Within PBEsol, SnSi4C5 (space group I-4) is found to have an elastic constant C13 of 129.3 GPa, an elastic constant C33 of 349.9 GPa, an elastic constant C44 of 207.8 GPa, a Poisson's ratio (Hill average) of 0.187, a Vickers hardness (empirical estimate) of 24.15 GPa and a longitudinal speed of sound in a polycrystal of 9.838 km/s. Within LDA, Br3Hg2I (space group No. 8) is found to have a lowest optical phonon at the zone centre (negative if imaginary) of 13.60 cm⁻¹. As measured, OsO2 (P42/mnm) has a resistivity of 60 μΩ cm (single crystal, 300 K, approximate). OsO2 (space group Pa-3) was studied in PBEsol, where its resistivity at 300 K equals 22 μΩ cm. Ni2B (space group I4/mcm) was studied in LDA, where its density of states within about 0.2 eV of the Fermi level equals 0.586 states/eV per atom. Ag3Ni5 (space group No. 65) (on the lattice of Pd5Ag3) was studied in PBEsol, where its net magnetic moment equals 0.4 μB per atom. IrNi3Ta2 (space group No. 166) was studied in SevenNet-l3i5 (machine-learned potential), where its formation energy equals -0.3 eV per atom. K2Na2OSe (space group P4mm) (-0.8% biaxial strain in the (100) plane) was studied in HSE06, where its calculated smallest direct gap equals 2.874 eV. Within LDA, C2SiTi (space group No. 156) (remark: without LO-TO splitting) is found to have a highest zone-center phonon frequency of 730 cm⁻¹. BiLaRb2Te4 (space group No. 10) was studied in PBEsol, where its bulk modulus equals 27 GPa. LiMgBO3 (space group P-1) was studied in optPBE-vdW, where its hole mass (harmonic mean over directions) equals 2.441 m_e. Within PBEsol, MgGe2O5 (space group Cmcm) is found to have a calculated band gap of 2.4 eV. Within GW (G0W0@r2SCAN), BrCl3Sb4Se4 (space group No. 156) (-3.6% uniaxial strain along [1-100]) is found to have a calculated band gap of 1.7 eV. Within HSE06, Ag2LiS4Sb (space group No. 82) is found to have a lattice constant a of 5.796 Å, a lattice constant c of 11.22 Å, a density of 4.164 g/cm³, a mean distance to the nearest neighbour of 2.420 Å, a shortest distance from Sb to its first shell of neighbours of 2.353 Å and a longest distance from Sb to its first shell of neighbours of 2.353 Å. Within GFN1-xTB (tight binding), rock salt AlP is found to have an energy relative to the zinc blende structure of 184.2 meV/atom. Au2HgSnTe4 (space group No. 121) was studied in HSE06, where its calculated band gap equals 0.0 eV. Within MACE-MPA-0 (machine-learned potential), As5In6N (space group No. 157) is found to have a volume of 27 Å³ per atom. Within PBEsol, Ru2Ir2Co (space group Immm) is found to have a lowest optical phonon at the zone centre (negative if imaginary) of 117.9 cm⁻¹. Within r²SCAN, Mg2ScSn (space group No. 123) (+1.2% biaxial strain in the (001) plane) is found to have a volume of 22 Å³ per atom. Within HSE06, CoGe2Hf2Pd (space group No. 156) is found to have a density of states within about 0.2 eV of the Fermi level of 0.345 states/eV per atom. SiW (space group No. 198) was studied in LDA (remark: doubtful: it includes the strain energy of another functional's geometry), where its formation energy equals -0.3 eV per atom. NiRuY2Zn (space group No. 44) was studied in HSE06 (remark: without LO-TO splitting), where its highest zone-center phonon frequency equals 205 cm⁻¹. Within LDA, Ca2CuNSr (space group No. 123) is found to have a density of states within about 0.2 eV of the Fermi level of 0.582 states/eV per atom. HfSn4S6Se4 (space group P3m1) (-0.75% biaxial strain in the (0001) plane) was studied in PET-OMat-S+D3(BJ) (machine-learned potential), where its lowest optical phonon at the zone centre (negative if imaginary) equals 14.15 cm⁻¹. BiCuIn (space group No. 186) was studied in WC (remark: doubtful: it includes the strain energy of another functional's geometry), where its formation energy equals 0.1 eV per atom.